DFT results

MACE-MPA-0 (machine-learned potential) gives NaAuGeSe2 [P2/c] a volume of 26.6 Å^3/atom.

r2SCAN+SOC gives MoP2 [C2/m] a volume of 14.6 Å^3/atom.